First-principles data

1. Al2O3, O recoil, structure: corundum, PKA coordination: 4 Al, cell: 190 atoms, temperature: 0 K, recoil angle to a bond axis: ~3° (away from that neighbor), angle from head-on to a bonded neighbor: 45°, angle to c axis: 60°, impact parameter: 1.0 Å (O atom 4.5 Å ahead), recoil energy: 35.7 eV, one trajectory: r2SCAN molecular dynamics residual Al vacancy count 0.00, residual O vacancy count 1, number of displaced atoms remaining (interstitial, off-site or antisite) 2, number of same-species replacements 0.00, final displacement of the primary knock-on atom 5.1 angstrom
2. Al3Sc, (221) surface, L12 structure, unreconstructed, vicinal to (111), lowest-energy edge termination in PBEsol at midway chemical potentials, whose least coordinated atom is Sc with 7 neighbours, with 0.33 more Sc atoms per period than the crystal and its terraces would have: LDA on rescaled PBEsol geometries (remark: not checked against measurements) γ_surf (chemical potentials midway between the pure elements' limits) 1.66 J/m²
3. wurtzite GaN [P63mc, No. 186], Ti interstitial (Ti_i), charge +3, spin 1/2, about Cs symmetry, nucleus: Ga with 4 N at 1.83 to 2.21 Å, 1 Ti at 2.46 Å and 3 Ga at 2.63 to 2.72 Å, 2.46 Å from the atom with the most spin: DD-PBE0 on HSE06 geometries ⁶⁹Ga quadrupole coupling constant -57.8 MHz, spin-up minus spin-down electron count in the atom's Voronoi cell 0.034 electrons
4. GaF3(01-12) surface at a six-coordinate site, reaction Ga* + 3 F* + Sn(acac)2(g) → Ga vacancy + GaF2(acac)(g) + SnF(acac)(g) at a top Ga atom (originally bonded to 6 F), 2.01 nm² supercell: rev-vdW-DF2//r2SCAN+rVV10 (remark: r2SCAN+rVV10 missed its lab check on which materials etch) energy change of the overall reaction per etched atom 2.45 eV
5. rutile SnO2 [P42/mnm], Ta on Sn's site, charge +1, no free-carrier scattering, 1e20 defects/cm³: HSE06 (partly with r2SCAN force constants) + T-matrix and Boltzmann transport (remark: the same calculation in r2SCAN missed its lab check on dopants that give free carriers; the defect's scattering is probably a little low) average phonon-defect scattering rate at 1.5 THz due to force-constant changes only 0.25 ns⁻¹, average phonon-defect scattering rate at 2 THz due to force-constant changes only 1.1 ns⁻¹, average phonon-defect scattering rate at 3 THz due to force-constant changes only 48 ns⁻¹, average phonon-defect scattering rate at 4 THz due to force-constant changes only 31 ns⁻¹, average phonon-defect scattering rate at 6 THz due to force-constant changes only 20 ns⁻¹, average phonon-defect scattering rate at 8 THz due to force-constant changes only 58 ns⁻¹
6. interstitially incorporated La in amorphous Si2N2O, lowest-energy site per supercell, averaged over supercells: r2SCAN (remark: not checked against measurements; a learned potential made the glass; the guest binds to a flaw of the glass in some cells) transition level ε(3+/+) measured from the VBM 0.64 eV
7. ScSi [Cmcm, No. 63], randomly distributed substitutional Sc on Si sites, defect-to-lattice-site ratio 6.2:100, corresponding to 12% of the silicon positions: r2SCAN on PBEsol geometries approximate relative contribution of scandium to the PDOS at EF 92 %, approximate relative contribution of silicon to the PDOS at EF 8 %
8. bixbyite In2O3, substitutional Mo impurity at the In site (Mo_In), 6-fold O-coordinated In site, mean distance 2.19 Å, total magnetic moment 1 μB for q = +2 and 2 μB for q = +1, metastable configuration for q = +2: HSE06 (remark: the host also self-traps holes; from an extrapolated curve; such barriers missed their lab check, and real ones can be far lower) classical barrier for hole capture at charge state +1 (configuration-coordinate diagram) 0.46 eV
9. amorphous Ta2O5 with 4.7 OH per nm², reaction C5H13O3Si* + H2O → C5H14O3Si + OH* at a full inhibitor layer of trimethoxy(propyl)silane (bound by Si(nPr)(OMe)3 + H* → SiC5H13O2* + CH4O; 1.6 per nm²), 1.27 nm² cell, gas at 10 Pa: transition-state theory on r2SCAN+rVV10 (remark: this method missed its lab check on layers' densities and losses; one patch of a glass that a learned potential made; the slab has a lower form) Arrhenius activation energy referenced to the adsorbed state at 250 °C 1.03 eV, log10 of the pre-exponential factor for the reaction from the adsorbed state in s⁻¹ at 250 °C 11.8, log10 of the rate constant from the adsorbed state in s⁻¹ at 250 °C 1.9, log10(k_rev/s⁻¹) at 250 °C 5.9, Arrhenius desorption energy E_des of the gaseous product, T = 250 °C 1.40 eV, lg(A/s⁻¹), desorption of the gaseous product, T = 250 °C 20.0
10. gas-phase reaction Ta(NtBu)H3 → Ta(NtBu)H2 + H: ωB97M(2)//PBE0-D3(BJ) (remark: not checked against measurements) DH_298 (bond dissociation enthalpy) 338.0 kJ mol⁻¹
11. Ti(0001) with 3.4×10¹⁴ Br/cm² on its terrace, etch step *TiBr + *Br → TiBr2(g) (the Ti is an adatom, and takes Br from the terrace), 1.19 nm² supercell: RPBE//r2SCAN+rVV10 (remark: not checked against measurements; its electronic state is in doubt; r2SCAN+rVV10's magnetism here may be an artefact) energy of reaction to the adsorbed products, desorption energy not included -0.08 eV
12. gas-phase dissociative ionization e⁻ + Ni(acac) → Ni + acac⁺ (rearranged) + 2 e⁻, acac: acetylacetonato: B2GP-PLYP-D3(BJ)//ωB97X-D3(BJ) (remark: not checked against measurements) thermochemical reaction threshold ΔE(0 K) 12.49 eV
13. beta-N4Si3, C interstitial (C_i), charge +3, spin 1/2, about Cs symmetry, nucleus: Si with 4 N at 1.67 to 1.89 Å and 1 C at 2.18 Å, 2.18 Å from the atom with the most spin, mean of 2 alike: r2SCAN on HSE06 geometries (remark: the isotropic part lacks core polarization) isotropic HFCC of ²⁹Si -11.3 MHz, axial spin-dipolar term b of the ²⁹Si A-tensor (A∥ = a_iso + 2b) -0.51 MHz
14. gas-phase dissociation AsH2(OSiMe3)⁺ → AsH2⁺ + OSiMe3: ωB97M-V//ωB97X-D3(BJ) (remark: not checked against measurements) reaction energy for dissociation at 0 K 3.91 eV
15. indium-doped Al0.83Sc0.17N, hexagonal BN-like polymorph with planarity enforced, 12.5% cation-site doping, fully relaxed, single Al34Sc8In6N48 SQS: LDA (remark: not checked against measurements) ΔE relative to wurtzite 155.8 meV per formula unit
16. intermediate of the gas-phase ligand exchange Pt(MeCp)(CH3)3 + Al(CH3)2Cl → Pt(MeCp)(CH3)2Cl + Al(CH3)3, 2S+1 = 1, both reactant-side and product-side bonds present: ωB97X-D3(BJ) r_Pt–C (bond cleaved in the reaction) 2.32 angstrom, Pt-C Mayer bond order (bond broken by the reaction) 0.33, r_Al–Cl (bond cleaved in the reaction) 2.21 angstrom, Al-Cl Mayer bond order (bond broken by the reaction) 0.87, Pt–Cl distance (bond formed in the reaction) 2.62 angstrom, Pt-Cl Mayer bond order (bond formed by the reaction) 0.23
17. SiO2 on Si0.75Ge0.25(001) strained to Si, model's only Si atom bonded to two Si, one H and one O in the Si0.75Ge0.25 in a stack: PBEsol on HSE06 geometries (remark: atoms' shifts narrowly missed their lab check; one small model of the interface; the alloy is an ordered stand-in; the frozen core made Si's shifts 12% too large in test molecules) initial-state Si 2p binding-energy shift (relative to the mean line inside the Si0.75Ge0.25) 0.18 eV
18. bare monoclinic WO3(001) substrate, ordered monolayer of the alcohol C4H10O (R-OH → RO* + H*, R = butyl, H* on a surface anion), 3.69 molecules/nm², 2 per cell: r2SCAN+rVV10 on rev-vdW-DF2 geometries (remark: this kind of calculation missed its lab check; such changes were mostly too negative; protons moved, so the layer isn't quite the equation's product) work function change upon coating (vacuum level shift, no band bending) -2.04 eV
19. near-interface Si dangling bond (back bonds: 2 Si, 1 O) in HfO2 on Si(001), 0.6 Å into the Si from interface 2, the lower (001) face of Si against HfO2, total charge +1, reaction: Si-H + H in a bond of the channel → bare Si + H2: HSE06 (remark: one path at one site in one model; this method missed its lab check) ETS − EIS 1.08 eV, energy of the transition state relative to the final state 0.74 eV, ΔE_rxn 0.34 eV
20. HfN [Fm-3m, No. 225], Ag in solid solution, chemical potentials bounded by the elemental phases or spontaneous vacancy formation, competing compounds not considered: PBEsol on r2SCAN geometries (remark: the same calculation in r2SCAN missed its lab check) Hf-rich equilibrium activation enthalpy of diffusion via V_Hf, with its most stable site as the zero of energy 5.55 eV, activation energy for N-vacancy-mediated diffusion at equilibrium under Hf-rich conditions, referenced to the most stable site 4.01 eV, activation energy for Hf-vacancy-mediated diffusion at equilibrium under N-rich conditions, referenced to the most stable site 3.65 eV, N-rich equilibrium activation enthalpy of diffusion via V_N, with its most stable site as the zero of energy 9.70 eV
21. CoSi [P213, No. 198], substitutional Cl impurity at the Si site (Cl_Si): RPBE (remark: not checked against measurements) ΔEf relative to the most stable Cl site (Co-rich limit set by E_f = 0 for a native defect) 0.00 eV, ΔEf relative to the most stable Cl site (Si-rich limit set by E_f = 0 for a native defect) 0.03 eV, formation energy relative to the most stable Cl site, at the midpoint of the chemical potential range 0.00 eV
22. fragmentation of adsorbed SiFCH3 into CH3 and SiF adspecies on Si-terminated t-MoSi2(112): RPBE//rev-vdW-DF2 (remark: not checked against measurements; the surface itself rearranges) ΔE of reaction with adsorbates at infinite separation -0.16 eV
23. the second intermediate in the aqueous cleavage of the Ge-Cl bond of Ge(OH)3-Cl by HF, 3 further explicit waters, etchant at 1 mol/L, associative path; at this point: adduct: B3LYP-D4/C-PCM Ge–Cl_LG distance (LG: leaving group) 2.193 angstrom, germanium–fluorine distance in the new bond 1.842 angstrom, new bond–leaving group bond angle 92 deg
24. the gas-phase silylation Nb(CH3)3Cl2 + SiH4 → Nb(SiH3)(CH3)2Cl2 + CH4: PBE0-D3(BJ)//ωB97X-D3(BJ) (remark: not checked against measurements) enthalpy of the singlet transition state relative to the separated reactants at 298 K 88.5 kJ mol⁻¹